Calculated properties

## Pd2AgSn (No. 225)
MACE-MPA-0 (machine-learned potential) results
enthalpy of formation: -0.38 eV/atom